Computed values

With r2SCAN+rVV10, we obtain for PdSe6I2 (P-1) a mean Bader charge on palladium atoms of 0.20 e, a mean Bader charge on selenium atoms of 0.05 e and a mean Bader charge on iodine atoms of -0.25 e.
With r2SCAN + spin-orbit coupling, we obtain for triclinic C24H26N4O6S2 (P-1) a VB spin splitting of 0.00 meV, a valence-band spin-splitting coefficient α of 0.00 eV Å, an energy separation of the spin-split conduction bands of 0.00 meV and a conduction band spin splitting parameter α_c of 0.00 eV Å.
With r2SCAN meta-GGA, we obtain for tetragonal NbWMo (I4mm) a number of 4d electrons per niobium atom in filled states of 4.2, an E_F-referenced center of mass of the occupied Nb 4d partial DOS of -2.38 eV, a number of 5d electrons per tungsten atom in filled states of 4.9, an E_F-referenced center of mass of the occupied W 5d partial DOS of -2.51 eV, a number of 4d electrons per molybdenum atom in filled states of 5.2 and an E_F-referenced center of mass of the occupied Mo 4d partial DOS of -2.46 eV.
Calculations on orthorhombic LaIr2P (Cmcm) with r2SCAN meta-GGA yield a free-carrier plasma frequency of 3.28 eV, an rms band velocity at the Fermi level of 4.88 ×10⁵ m/s, a ρ·λ of 23.4 ×10⁻¹⁶ Ω m², a smallest principal plasma frequency of 2.49 eV, a largest principal plasma frequency of 4.34 eV and a product of bulk resistivity and mean free path (ρ_0λ) along the optimal axis of 14.2 ×10⁻¹⁶ Ω m².
Calculations on Sr2Cu2CmRuO9 (P3m1) with r2SCAN meta-GGA yield a Cu–O nearest-neighbor distance of 1.91 angstrom, a Ru–O nearest-neighbor distance of 1.91 angstrom, a nearest-neighbour distance d(Cm–O) of 2.53 angstrom and a Sr–O nearest-neighbor distance of 2.66 angstrom.
With r2SCAN+rVV10, we obtain for rhombohedral YBr3 (R-3) a mean Bader charge on yttrium atoms of 2.09 e and a mean Bader charge on bromine atoms of -0.70 e.
Calculations on monoclinic C8H20N4P2S2 (P21/c) with r2SCAN+rVV10 yield a number of 2p electrons per carbon atom in filled states of 3.2, a normalized first moment of the occupied C 2p projected density of states about the VBM of -5.35 eV, a number of 1s electrons per hydrogen atom in filled states of 0.6, a normalized first moment of the occupied H 1s projected density of states about the VBM of -5.48 eV, a number of 3p electrons per phosphorus atom in filled states of 1.7 and a normalized first moment of the occupied P 3p projected density of states about the VBM of -5.28 eV.
Calculations on AcSb5O12 (R-3m) with r2SCAN meta-GGA yield a Sb–O nearest-neighbor distance of 1.97 angstrom and an Ac–O nearest-neighbor distance of 2.72 angstrom.
Calculations on triclinic C24H28N2 (P-1) with r2SCAN+rVV10 yield a mean atomic volume of 8.3 Å³/atom.
Calculations on orthorhombic ZrFe2BC (Cmcm) with r2SCAN meta-GGA yield a free-carrier plasma frequency of 2.92 eV, an rms band velocity at the Fermi level of 3.21 ×10⁵ m/s, a ρ·λ of 19.8 ×10⁻¹⁶ Ω m², a smallest principal plasma frequency of 2.08 eV, a largest principal plasma frequency of 3.35 eV and a product of bulk resistivity and mean free path (ρ_0λ) along the optimal axis of 15.6 ×10⁻¹⁶ Ω m².
With r2SCAN meta-GGA, we obtain for YAuGa (Imm2) a mean Bader atomic volume of yttrium of 15.5 Å³, a mean Bader atomic volume of gold of 27.2 Å³ and a mean Bader atomic volume of gallium of 19.0 Å³.
Calculations on cubic Mg3Cu2Ga (Fd-3m) with r2SCAN meta-GGA yield an interband contribution to ε_2 at 0.5 eV of 95, an interband contribution to ε_2 at 0.75 eV of 118, an interband contribution to ε_2 at 1 eV of 70, an interband contribution to ε_2 at 1.25 eV of 61, an interband contribution to ε_2 at 1.5 eV of 55 and an interband contribution to ε_2 at 2 eV of 26.
With r2SCAN meta-GGA, we obtain for orthorhombic TaFeRhPt (Pmmm) a magnetic moment per atom of 0.48 Bohr magnetons per atom.
With HSE06 hybrid DFT, we obtain for ScTaPd2Sn2 (Pmn21) a calculated bandgap energy of 0.60 eV.
With r2SCAN meta-GGA, we obtain for hexagonal Zr6SnSb2 (P-62m) a number of 4d electrons per zirconium atom in filled states of 3.2, an E_F-referenced center of mass of the occupied Zr 4d partial DOS of -1.87 eV, a number of 5s electrons per tin atom in filled states of 1.3, an E_F-referenced center of mass of the occupied Sn 5s partial DOS of -8.39 eV, a number of 5p electrons per tin atom in filled states of 3.0 and an E_F-referenced center of mass of the occupied Sn 5p partial DOS of -3.02 eV.
With r2SCAN meta-GGA, we obtain for tetragonal Sc9HfIn2 (P4/mmm) a number of 3d electrons per scandium atom in filled states of 1.8, an E_F-referenced center of mass of the occupied Sc 3d partial DOS of -0.99 eV, a number of 5d electrons per hafnium atom in filled states of 3.2, an E_F-referenced center of mass of the occupied Hf 5d partial DOS of -0.90 eV, a number of 5s electrons per indium atom in filled states of 1.3 and an E_F-referenced center of mass of the occupied In 5s partial DOS of -5.83 eV.
Calculations on trigonal RbScGeBr6 (P312) with r2SCAN+rVV10 yield a number of 4p electrons per bromine atom in filled states of 5.4 and a normalized first moment of the occupied Br 4p projected density of states about the VBM of -2.05 eV.
Calculations on monoclinic RbAgRe2O8 (C2/m) with r2SCAN meta-GGA yield an electron effective mass of 3.50 m_e.
With r2SCAN meta-GGA, we obtain for tetragonal NiPd2Pt (P4/mmm) a size of the spin moment per nickel atom with spin-orbit interaction included of 1.09 μ_B, a size of the spin moment per palladium atom with spin-orbit interaction included of 0.32 μ_B, a size of the spin moment per platinum atom with spin-orbit interaction included of 0.17 μ_B and a net spin magnetisation including spin-orbit coupling of 1.78 μB per formula unit.
With r2SCAN meta-GGA, we obtain for monoclinic GaNb(PO4)2(SO4) (Cc) a magnitude of the Nb quadrupole coupling constant of 48.7 MHz, a highest NQR transition frequency for Nb of 7.79 MHz, a S-site V_zz of -2.59 ×10²¹ V/m², an electric field gradient asymmetry η at the sulfur nucleus of 0.45, a magnitude of the S quadrupole coupling constant of 4.34 MHz and a highest NQR transition frequency for S of 2.24 MHz.
Calculations on BaAgZn2 (R3m) with r2SCAN meta-GGA yield a Ba-site V_zz of -12.5 ×10²¹ V/m², an electric field gradient asymmetry η at the barium nucleus of 0.00, a magnitude of the Ba quadrupole coupling constant of 71.6 MHz, a highest NQR transition frequency for Ba of 35.8 MHz, an Ag-site V_zz of 12.8 ×10²¹ V/m² and an electric field gradient asymmetry η at the silver nucleus of 0.00.
With r2SCAN meta-GGA, we obtain for BaGeF (R-3m) a ΔH_f of -2.36 eV atom⁻¹.
Calculations on tetragonal Ca8Bi4H2O (I4/mmm) with r2SCAN+rVV10 yield an energy above the hull (EAH) of 3 meV/atom, a cohesive energy per atom of 3.69 eV atom⁻¹, a volumetric mass density of 5.26 g/cc and an energy of formation including the spin-orbit interaction of -1.311 eV atom⁻¹.
Calculations on orthorhombic Ag2InSiTe4 (Fmm2) with r2SCAN+rVV10 yield an interband contribution to ε_2 at 3 eV of 7.0 and an interband contribution to ε_2 at 5 eV of 9.0.
With r2SCAN meta-GGA, we obtain for monoclinic Ba8AuGa2 (C2/m) a Ba–Ga nearest-neighbor distance of 3.36 angstrom and a Ba–Au nearest-neighbor distance of 3.46 angstrom.
With r2SCAN meta-GGA, we obtain for tetragonal Sc2HfGaC (P4/mmm) a CIELAB lightness of 76, a CIE a* of 1, a color parameter b* of -4 and a chroma C* of 4.
Calculations on orthorhombic Y3PSe2 (Immm) with r2SCAN meta-GGA yield an optical dielectric constant (real part, 633 nm) of -1.0 and an absorptive part ε_2 of the complex permittivity for 633 nm light of 2.3.
With r2SCAN meta-GGA, we obtain for orthorhombic AgVO2(SeO3) (Pbcm) a conduction-band density-of-states effective mass of 4.5 m_e, a conduction-band effective DOS at room temperature of 2.4e+20 per cm³, a spacing of the two lowest CBs of 0.00 eV, a valence-band hole effective mass of 3.0 m_e, a density of states effective mass of holes of 7.3 m_e and a N_v at room temperature of 5e+20 per cm³.
With r2SCAN meta-GGA, we obtain for Sc2Pt5Al (Pbam) an interband contribution to ε_2 at 3 eV of 16 and an interband contribution to ε_2 at 5 eV of 10.
With r2SCAN meta-GGA, we obtain for tetragonal BaPr2ZnO5 (I4/mcm) a ΔE(VB1–VB2) of 0.00 eV.
With r2SCAN meta-GGA, we obtain for TmPdSn (Pnma) a ΔH_f of -0.96 eV atom⁻¹.
Calculations on tetragonal ordered AlSb0.5P0.5 (P-4m2) with r2SCAN+rVV10 yield a mean atomic volume of 24.5 Å³/atom.